DFT results

Compound & Case & Functional & Remark & Result \\
\hline
gas-phase EI fragmentation pathway TiFCl2 + e⁻ → TiFCl + Cl⁺ + 2e⁻ & - & PBE0-D3(BJ)//ωB97X-D3(BJ) & not checked against measurements & thermochemical threshold at 0 K 17.62 eV \\
an adlayer of Cp on Al-terminated Al3Ti(110) & 1.87 nm² cell & RPBE//rev-vdW-DF2 & not checked against measurements; lies above a mixture of thinner and denser layers in rev-vdW-DF2 & adsorbate formation energy averaged over the layer, 4.8 nm⁻², with chemical potentials set by CH4(g) and H2(g) 7.38 eV \\